compound; space group; functional; ε(0)
Cs2AgInCl6 double perovskite; Fm-3m, #225; r2SCAN and r2SCAN+rVV10; 7.9